compound & symmetry & method & result \\
\hline
Y-Be-Al compound YBe2Al2 & I4/mmm & DFT-r2SCAN & phonon-limited resistivity at 300 K along the best direction in r2SCAN 7.72 μΩ cm; ratio of the highest to the lowest resistivity by direction in r2SCAN 1.84; phonon-limited resistivity at 77 K by Ziman's formula in r2SCAN 0.69 μΩ cm; rise of the phonon-limited resistivity with temperature at 300 K 0.448 % per K; Drude lifetime of the electrons at 300 K in r2SCAN 20.4 fs; plasma energy in r2SCAN 5.13 eV \\
Pd-Hg compound PdHg2 & P4/mmm & DFT-r2SCAN & phonon-limited resistivity at 300 K along the best direction in r2SCAN 16.04 μΩ cm; ratio of the highest to the lowest resistivity by direction in r2SCAN 1.28; phonon-limited resistivity at 77 K by Ziman's formula 4.04 μΩ cm; rise of the phonon-limited resistivity with temperature at 300 K in r2SCAN 0.338 % per K; Drude lifetime of the electrons at 300 K in r2SCAN 7.8 fs; plasma energy in r2SCAN 6.03 eV \\
strontium iridium germanide SrIrGe3 & I4mm & DFT-r2SCAN & phonon-limited resistivity at 300 K along the best direction in r2SCAN 21.67 μΩ cm; ratio of the highest to the lowest resistivity by direction in r2SCAN 1.53; phonon-limited resistivity at 77 K by Ziman's formula 4.90 μΩ cm; rise of the phonon-limited resistivity with temperature at 300 K in r2SCAN 0.355 % per K; Drude lifetime of the electrons at 300 K in r2SCAN 10.3 fs; plasma energy in r2SCAN 4.10 eV \\
LaNi2B2C & I4/mmm & DFT-r2SCAN & phonon-limited resistivity at 300 K along the best direction in r2SCAN 14.63 μΩ cm; ratio of the highest to the lowest resistivity by direction in r2SCAN 1.68; phonon-limited resistivity at 77 K by Ziman's formula in r2SCAN 2.05 μΩ cm; rise of the phonon-limited resistivity with temperature at 300 K 0.41 % per K; Drude lifetime of the electrons at 300 K in r2SCAN 13.8 fs; plasma energy in r2SCAN 4.59 eV \\
lithium platinum beryllium boride Li3Pt3BeB & P-6 & DFT-r2SCAN & phonon-limited resistivity at 300 K along the best direction in r2SCAN 20.26 μΩ cm; ratio of the highest to the lowest resistivity by direction in r2SCAN 1.07; phonon-limited resistivity at 77 K by Ziman's formula in r2SCAN 3.29 μΩ cm; rise of the phonon-limited resistivity with temperature at 300 K 0.393 % per K; Drude lifetime of the electrons at 300 K in r2SCAN 10.5 fs; plasma energy in r2SCAN 4.69 eV \\
titanium beryllium silicide TiBeSi & P6_3/mmc & DFT-r2SCAN & phonon-limited resistivity at 300 K along the best direction in r2SCAN 10.57 μΩ cm; ratio of the highest to the lowest resistivity by direction in r2SCAN 1.42; phonon-limited resistivity at 77 K by Ziman's formula in r2SCAN 0.97 μΩ cm; rise of the phonon-limited resistivity with temperature at 300 K in r2SCAN 0.436 % per K; Drude lifetime of the electrons at 300 K in r2SCAN 32.7 fs; plasma energy in r2SCAN 3.37 eV \\
LiPd2In & I4/mmm & DFT-r2SCAN & phonon-limited resistivity at 300 K along the best direction in r2SCAN 2.98 μΩ cm; ratio of the highest to the lowest resistivity by direction in r2SCAN 2.1; phonon-limited resistivity at 77 K by Ziman's formula in r2SCAN 0.82 μΩ cm; rise of the phonon-limited resistivity with temperature at 300 K in r2SCAN 0.361 % per K; Drude lifetime of the electrons at 300 K in r2SCAN 23.0 fs; plasma energy in r2SCAN 6.82 eV \\
Y2BiPo & R-3m & DFT-r2SCAN & phonon-limited resistivity at 300 K along the best direction in r2SCAN 29.31 μΩ cm; ratio of the highest to the lowest resistivity by direction in r2SCAN 1.19; phonon-limited resistivity at 77 K by Ziman's formula in r2SCAN 6.20 μΩ cm; rise of the phonon-limited resistivity with temperature at 300 K in r2SCAN 0.346 % per K; Drude lifetime of the electrons at 300 K 9.8 fs; plasma energy in r2SCAN 4.02 eV \\
zirconium silicon selenide & P4/nmm & DFT-r2SCAN & phonon-limited resistivity at 300 K along the best direction in r2SCAN 16.06 μΩ cm; ratio of the highest to the lowest resistivity by direction in r2SCAN 3.72; phonon-limited resistivity at 77 K by Ziman's formula in r2SCAN 2.11 μΩ cm; rise of the phonon-limited resistivity with temperature at 300 K in r2SCAN 0.40 % per K; Drude lifetime of the electrons at 300 K in r2SCAN 55.1 fs; plasma energy in r2SCAN 2.05 eV \\
hafnium monohydride & P4_2/mmc & DFT-r2SCAN & phonon-limited resistivity at 300 K along the best direction in r2SCAN 12.80 μΩ cm; ratio of the highest to the lowest resistivity by direction in r2SCAN 2.72; phonon-limited resistivity at 77 K by Ziman's formula in r2SCAN 4.19 μΩ cm; rise of the phonon-limited resistivity with temperature at 300 K in r2SCAN 0.35 % per K; Drude lifetime of the electrons at 300 K 12.7 fs; plasma energy in r2SCAN 4.17 eV \\
thorium ruthenium aluminum silicide Th3RuAl3Si2 & P-62m & DFT-r2SCAN & phonon-limited resistivity at 300 K along the best direction in r2SCAN 51.26 μΩ cm; ratio of the highest to the lowest resistivity by direction in r2SCAN 1.38; phonon-limited resistivity at 77 K by Ziman's formula in r2SCAN 9.65 μΩ cm; rise of the phonon-limited resistivity with temperature at 300 K 0.37 % per K; Drude lifetime of the electrons at 300 K in r2SCAN 8.4 fs; plasma energy in r2SCAN 3.05 eV \\
Ca-Mg-Pd compound CaMg2Pd2 & I4/mmm & DFT-r2SCAN & phonon-limited resistivity at 300 K along the best direction in r2SCAN 4.58 μΩ cm; ratio of the highest to the lowest resistivity by direction in r2SCAN 1.67; phonon-limited resistivity at 77 K by Ziman's formula in r2SCAN 1.15 μΩ cm; rise of the phonon-limited resistivity with temperature at 300 K in r2SCAN 0.357 % per K; Drude lifetime of the electrons at 300 K in r2SCAN 24.2 fs; plasma energy in r2SCAN 5.69 eV \\
calcium nickel silicide CaNiSi3 & I4mm & DFT-r2SCAN & phonon-limited resistivity at 300 K along the best direction in r2SCAN 16.31 μΩ cm; ratio of the highest to the lowest resistivity by direction in r2SCAN 1.65; phonon-limited resistivity at 77 K by Ziman's formula 1.97 μΩ cm; rise of the phonon-limited resistivity with temperature at 300 K in r2SCAN 0.40 % per K; Drude lifetime of the electrons at 300 K in r2SCAN 10.9 fs; plasma energy in r2SCAN 4.89 eV \\
lithium yttrium nickel arsenide LiYNi2As2 & P-3m1 & DFT-r2SCAN & phonon-limited resistivity at 300 K along the best direction in r2SCAN 19.28 μΩ cm \\
Zr5Si3O & P6_3/mcm & DFT-r2SCAN & phonon-limited resistivity at 300 K along the best direction in r2SCAN 30.71 μΩ cm; ratio of the highest to the lowest resistivity by direction in r2SCAN 2.67; phonon-limited resistivity at 77 K by Ziman's formula in r2SCAN 5.97 μΩ cm; rise of the phonon-limited resistivity with temperature at 300 K in r2SCAN 0.389 % per K; Drude lifetime of the electrons at 300 K in r2SCAN 11.2 fs; plasma energy in r2SCAN 2.89 eV \\
Sc2RuPt & Fm-3m & DFT-r2SCAN & phonon-limited resistivity at 300 K along the best direction in r2SCAN 3.76 μΩ cm; ratio of the highest to the lowest resistivity by direction in r2SCAN 1; phonon-limited resistivity at 77 K by Ziman's formula in r2SCAN 0.54 μΩ cm; rise of the phonon-limited resistivity with temperature at 300 K in r2SCAN 0.37 % per K; Drude lifetime of the electrons at 300 K in r2SCAN 81.3 fs; plasma energy in r2SCAN 4.00 eV \\
calcium thorium arsenide CaTh3As4 & Pm-3m & DFT-r2SCAN & phonon-limited resistivity at 300 K along the best direction in r2SCAN 19.40 μΩ cm; ratio of the highest to the lowest resistivity by direction in r2SCAN 1; phonon-limited resistivity at 77 K by Ziman's formula in r2SCAN 3.44 μΩ cm; rise of the phonon-limited resistivity with temperature at 300 K in r2SCAN 0.35 % per K; Drude lifetime of the electrons at 300 K 15.9 fs; plasma energy in r2SCAN 3.98 eV \\
YSiH & Cmcm & DFT-r2SCAN & phonon-limited resistivity at 300 K along the best direction in r2SCAN 11.68 μΩ cm; ratio of the highest to the lowest resistivity by direction in r2SCAN 2.52; phonon-limited resistivity at 77 K by Ziman's formula in r2SCAN 2.23 μΩ cm; rise of the phonon-limited resistivity with temperature at 300 K 0.434 % per K; Drude lifetime of the electrons at 300 K in r2SCAN 21.9 fs; plasma energy in r2SCAN 3.48 eV \\
LiOsAl2 & P4/mmm & DFT-r2SCAN & phonon-limited resistivity at 300 K along the best direction in r2SCAN 14.97 μΩ cm; ratio of the highest to the lowest resistivity by direction in r2SCAN 1.15; phonon-limited resistivity at 77 K by Ziman's formula in r2SCAN 2.06 μΩ cm; rise of the phonon-limited resistivity with temperature at 300 K in r2SCAN 0.39 % per K; Drude lifetime of the electrons at 300 K in r2SCAN 17.1 fs; plasma energy in r2SCAN 4.18 eV \\
calcium gallium germanide CaGaGe & P6_3/mmc & DFT-r2SCAN & phonon-limited resistivity at 300 K along the best direction in r2SCAN 76.63 μΩ cm; ratio of the highest to the lowest resistivity by direction in r2SCAN 1.85; phonon-limited resistivity at 77 K by Ziman's formula in r2SCAN 21.93 μΩ cm; rise of the phonon-limited resistivity with temperature at 300 K in r2SCAN 0.349 % per K; Drude lifetime of the electrons at 300 K in r2SCAN 8.9 fs; plasma energy in r2SCAN 2.23 eV \\
Pt-Be-Zn compound Pt2BeZn & P4/mmm & DFT-r2SCAN & phonon-limited resistivity at 300 K along the best direction in r2SCAN 3.32 μΩ cm; ratio of the highest to the lowest resistivity by direction in r2SCAN 1.33; phonon-limited resistivity at 77 K by Ziman's formula 0.66 μΩ cm; rise of the phonon-limited resistivity with temperature at 300 K in r2SCAN 0.376 % per K; Drude lifetime of the electrons at 300 K in r2SCAN 20.6 fs; plasma energy in r2SCAN 7.73 eV \\
Pd-Pt-Sn compound PdPtSn4 & P4/mmm & DFT-r2SCAN & phonon-limited resistivity at 300 K along the best direction in r2SCAN 11.01 μΩ cm; ratio of the highest to the lowest resistivity by direction in r2SCAN 1.12; phonon-limited resistivity at 77 K by Ziman's formula in r2SCAN 2.46 μΩ cm; rise of the phonon-limited resistivity with temperature at 300 K in r2SCAN 0.34 % per K; Drude lifetime of the electrons at 300 K 11.6 fs; plasma energy in r2SCAN 5.96 eV \\
rock salt scandium monoarsenide & Fm-3m & DFT-r2SCAN & phonon-limited resistivity at 300 K along the best direction in r2SCAN 18.05 μΩ cm; ratio of the highest to the lowest resistivity by direction in r2SCAN 1; phonon-limited resistivity at 77 K by Ziman's formula 1.78 μΩ cm; rise of the phonon-limited resistivity with temperature at 300 K in r2SCAN 0.39 % per K; Drude lifetime of the electrons at 300 K in r2SCAN 40.2 fs; plasma energy in r2SCAN 2.59 eV \\
La3P2I & P-3m1 & DFT-r2SCAN & phonon-limited resistivity at 300 K along the best direction in r2SCAN 32.16 μΩ cm; ratio of the highest to the lowest resistivity by direction in r2SCAN 8.83; phonon-limited resistivity at 77 K by Ziman's formula in r2SCAN 8.16 μΩ cm; rise of the phonon-limited resistivity with temperature at 300 K in r2SCAN 0.36 % per K; Drude lifetime of the electrons at 300 K in r2SCAN 14.7 fs; plasma energy in r2SCAN 2.70 eV \\
antiperovskite Lu3InN & Pm-3m & DFT-r2SCAN & phonon-limited resistivity at 300 K along the best direction in r2SCAN 22.89 μΩ cm \\
ytterbium nickel hydride YbNiH3 & Pm-3m & DFT-r2SCAN & phonon-limited resistivity at 300 K along the best direction in r2SCAN 5.38 μΩ cm; ratio of the highest to the lowest resistivity by direction in r2SCAN 1; phonon-limited resistivity at 77 K by Ziman's formula in r2SCAN 0.49 μΩ cm; rise of the phonon-limited resistivity with temperature at 300 K 0.67 % per K; Drude lifetime of the electrons at 300 K in r2SCAN 56.6 fs; plasma energy in r2SCAN 4.01 eV \\
lithium nickel silicide Li2NiSi & F-43m & DFT-r2SCAN & phonon-limited resistivity at 300 K along the best direction in r2SCAN 7.90 μΩ cm; ratio of the highest to the lowest resistivity by direction in r2SCAN 1; phonon-limited resistivity at 77 K by Ziman's formula in r2SCAN 0.86 μΩ cm; rise of the phonon-limited resistivity with temperature at 300 K in r2SCAN 0.40 % per K; Drude lifetime of the electrons at 300 K in r2SCAN 12.5 fs; plasma energy in r2SCAN 7.05 eV \\
D022 tantalum trialuminide & - & DFT-r2SCAN & phonon-limited resistivity at 300 K along the best direction in r2SCAN 23.06 μΩ cm; ratio of the highest to the lowest resistivity by direction in r2SCAN 1.05; phonon-limited resistivity at 77 K by Ziman's formula in r2SCAN 1.92 μΩ cm; rise of the phonon-limited resistivity with temperature at 300 K in r2SCAN 0.42 % per K; Drude lifetime of the electrons at 300 K in r2SCAN 55.9 fs; plasma energy in r2SCAN 1.93 eV \\
C15 ZrMo2 & - & DFT-r2SCAN & phonon-limited resistivity at 300 K along the best direction in r2SCAN 13.04 μΩ cm; ratio of the highest to the lowest resistivity by direction in r2SCAN 1; phonon-limited resistivity at 77 K by Ziman's formula in r2SCAN 1.72 μΩ cm; rise of the phonon-limited resistivity with temperature at 300 K in r2SCAN 0.37 % per K; Drude lifetime of the electrons at 300 K in r2SCAN 14.5 fs; plasma energy in r2SCAN 5.09 eV \\
lithium magnesium silicide LiMgSi & F-43m & DFT-r2SCAN & phonon-limited resistivity at 300 K along the best direction in r2SCAN 17.65 μΩ cm; ratio of the highest to the lowest resistivity by direction in r2SCAN 1; phonon-limited resistivity at 77 K by Ziman's formula in r2SCAN 2.26 μΩ cm; rise of the phonon-limited resistivity with temperature at 300 K in r2SCAN 0.384 % per K; Drude lifetime of the electrons at 300 K in r2SCAN 9.8 fs; plasma energy in r2SCAN 5.32 eV \\
Rh-Pd-Be compound RhPdBe2 & Cmmm & DFT-r2SCAN & phonon-limited resistivity at 300 K along the best direction in r2SCAN 4.59 μΩ cm \\
LiYTl2 & Fm-3m & DFT-r2SCAN & phonon-limited resistivity at 300 K along the best direction in r2SCAN 21.24 μΩ cm; ratio of the highest to the lowest resistivity by direction in r2SCAN 1; phonon-limited resistivity at 77 K by Ziman's formula in r2SCAN 4.71 μΩ cm; rise of the phonon-limited resistivity with temperature at 300 K in r2SCAN 0.342 % per K; Drude lifetime of the electrons at 300 K in r2SCAN 9.4 fs; plasma energy in r2SCAN 4.96 eV \\